Calculations on Mg substituting for one Mo atom 2.3 Å beneath the stepped Mo(321) surface with rev-vdW-DF2 (remark: this method missed its lab check on pure metals) yield a substitutional formation energy E$_{form}$ (Mg supplied by solid magnesium, Mo removed to solid molybdenum) of 0.87 eV and an E$_{seg}$ (vs. equivalent site 4.0 Å deep, negative when this site is preferred) of 0.09 eV.
With ωB97M-V/C-PCM//B3LYP-D4, we obtain for Si–O bond cleavage by H2O in the titanium silicate cluster Si(OH)$_3$-OTi(OH)$_3$ in aqueous solution (3 additional explicit water molecules, pure water, associative mechanism) (remark: this method missed its lab check; in ωB97M-V/SMD it lies below a neighboring minimum, so is no barrier from that side; includes the metal's uptake of water; the metal may hold too few waters; forms with a further bridge, which can be much lower, were left out) a first transition-state free energy with respect to infinitely separated reactants (silicon–oxygen bond formation and hydrogen transfer, 25 °C) of 57.2 kJ mol⁻¹ and a free energy of the second transition state (Si–O bond breaking) relative to the isolated reactants at 25 °C of 68.8 kJ mol⁻¹.
Calculations on a C atom (bonded to 2 H and 2 C) of intact adsorbed (2,4-dimethylpentadienyl)(ethylcyclopentadienyl)ruthenium on (2×2)-O/Ru(0001) (0.25 ML, hcp hollow) (adsorbed at a surface density of 0.99 × 10¹⁴ per cm²) with r2SCAN ΔSCF on r2SCAN+rVV10 geometries (remark: not checked against measurements; the hole is probably overscreened in this small cell) yield a core-level C 1s binding-energy shift (relative to C bonded to 2 H and 2 C in gaseous Ru(EtCp)(dmpd), after adding the adsorbate-free surface's work function) of 0.02 eV and a final-state (screening) part of the C 1s shift (relative to C bonded to 2 H and 2 C in gaseous Ru(EtCp)(dmpd), after adding the adsorbate-free surface's work function) of -1.53 eV.
With PBEsol, we obtain for an individual Ir adatom on the (2×1) reconstruction of Si(100) with all dimer atoms singly Cl-terminated (remark: the same calculation in r2SCAN+rVV10 missed its lab check on barriers; the adatom is metastable, as it's lower once it enters or rearranges the surface; it may sink or react before it hops; it lies within the top layers, so is no ordinary adatom; the saddle lies beneath the surface) a lowest hopping diffusion barrier of 1.153 eV.
Calculations on F interstitial in 2:2:1 (In:Ga:Zn) amorphous In-Ga-Zn oxide (fluoride when the charge is -1, F bridging Zn, In and In at 2.05, 2.25 and 2.30 Å respectively, Fermi level at the CB minimum, chemical potential set by ½F$_2$) with HISS (remark: a learned potential made the glass; not checked against measurements; one site in one model) yield a defect formation energy, q = -1 of -4.46 eV.
Calculations on the gas-phase dissociative electron attachment e⁻ + SiCl(NHMe) → SiCl⁻ + NHMe with r2SCAN-D4//ωB97X-D3(BJ) (remark: not checked against measurements) yield an E$_{th}$ (thermochemical, 0 K) of 2.70 eV.
Calculations on an O atom (bonded to 3 Ga at 1.87 to 1.92 Å; 3.0 Å from the defect's centre; 4.6 Å into the amorphous InGaZnO4 from the interface) at an O vacancy (charge +2; 6.5 Å into the amorphous InGaZnO4 from the interface) in a stack of amorphous HfO2 on amorphous InGaZnO4 with r2SCAN ΔSCF on HSE06 geometries (remark: atoms' shifts narrowly missed their lab check; one small model of the interface) yield an O 1s XPS peak shift toward higher binding energy from the average position inside the amorphous InGaZnO$_4$ before the defect is introduced of 1.32 eV.
With r2SCAN+rVV10//rev-vdW-DF2, we obtain for SiClI(ads) → SiI(ads) + Cl(ads) on Si-terminated RhSi(011) (MnP type, axes b < a < c) (remark: not checked against measurements) a reaction energy with each species adsorbed separately of 0.05 eV.
Calculations on C15 CuBe$_2$ (r2SCAN-optimized geometry) with PBEsol yield a ⟨v$_F$⟩ of 8.94 ×10⁵ m/s.
Calculations on an O atom (neighbours Zn at 1.98 Å (which has 4 O), Zn at 2.04 Å (4 O), In at 2.16 Å (4 O), In at 2.17 Å (5 O); 3.47 Å from the defect) at an O vacancy holding one H (charge -1; as H on metal; the missing O was bonded to 1 In, 1 Ga and 1 Zn; nearest metals Ga at 1.7 Å, Zn at 1.9 Å, Zn at 2.9 Å, In at 3.2 Å and In at 3.6 Å) in amorphous InGaZnO4 of low density (5.24 g/cm³) with HSE06 on r2SCAN geometries (remark: such values missed their lab check; a learned potential made the glass; it may ionize in a larger cell; metals trap two of the electrons, and in HSE06 such forms are almost never as stable as charge +1) yield a ¹⁷O NMR quadrupolar coupling parameter C_Q of 2.69 MHz and a η$_Q$ of 0.65.
With PBEsol, we obtain for Ge on Ir's site at the 1/2⟨110⟩ 60° dislocation in Ir [Fm-3m] (Burgers vector 1/2⟨110⟩, line along ⟨110⟩, glide plane (111), one defect per 8.1 Å of line) (remark: the same calculation in r2SCAN missed its lab check in other metals) a defect–dislocation binding energy, positive for attraction of 0.73 eV.
Calculations on gaseous BH3(OMe2)⁺ (doublet, cation of: (dimethyl ether)trihydridoboron) with ωB97X-D3(BJ) yield a shortest B–H bond length (central atom to ligand) of 1.181 Å, a maximum centre-to-ligand B–H distance of 1.276 Å, an internuclear separation R(B–O) of 1.452 Å, a minimum bond angle θ(H–B–H) of 63 deg, a widest angle at boron between two B–H bonds of 121 deg and a smallest hydrogen–boron–oxygen angle of 112 deg.
Calculations on wurtzite GaN with Ca on 16.7% of the cation sites and Ti on 16.7% of the cation sites ((0001) film at +2% biaxial strain, one quasi-random Ga32Ca8Ti8N48 cell) with PBEsol (remark: not checked against measurements) yield a unit-cell dimension a of 3.366 Å and a c-axis lattice constant of 5.149 Å.
Calculations on the reaction O-H* + Ru(EtCp)(dmpd) → O-Ru(EtCp)* + Hdmpd (Ru(EtCp)(dmpd) = (2,4-dimethylpentadienyl)(ethylcyclopentadienyl)ruthenium) at a full inhibitor layer of (dimethylamino)trimethylsilane (bound by SiMe3(NMe2) + H* → SiC3H9* + C2H7N; 2.8 per nm²), less one molecule per cell, on amorphous SiO2 with 4.1 OH per nm² (1.45 nm² cell, gas at 10 Pa) with transition-state theory on optB88-vdW//r2SCAN+rVV10 (remark: not checked against measurements; from a constrained structure, not a true saddle; one patch of a glass that a learned potential made; the slab has a lower form; the top may be a constrained point on the way into the layer; with estimated vibrations) yield an Arrhenius activation energy of the reaction from the adsorbed state at 250 °C of 1.79 eV, a log10 of the rate constant from the adsorbed state in s⁻¹ at 250 °C of -3.9, a log10 of the rate constant of the reverse reaction in s⁻¹ at 250 °C of 3.3 and a log10 of the reaction probability per impingement at T = 250 °C of -13.8.
Calculations on single-layer NbOCl$_2$ with the NbOI$_2$-type structure (subjected to +4% biaxial strain, after structural optimization of a polar input geometry) with LDA (remark: not checked against measurements) yield a lattice constant along the metal-oxygen chain axis of 3.974 Å, a lattice constant along the halogen-bridged axis of 6.854 Å, a vertical distance between the topmost and bottommost atoms of 3.77 Å, a metal dimerization (long minus short metal-metal distance across the halogen bridges) of 0.869 Å, a 2D electric polarization in the plane of the sheet of 208 pC/m and a metal-ion effective charge averaged over its polar off-centering of 9.0 e.
With scalar-relativistic Hartree-Fock, we obtain for an isolated pair of neutral Mo and Cd atoms (lowest electronic state found, head-on collision, by centre-of-mass energy) (remark: not checked against measurements) a distance of closest approach at 1 eV of 2.509 Å, a distance of closest approach at 3 eV of 2.202 Å, a distance of closest approach at 10 eV of 1.853 Å, a distance of closest approach at 30 eV of 1.537 Å, a distance of closest approach at 100 eV of 1.196 Å and a distance of closest approach at 300 eV of 0.934 Å.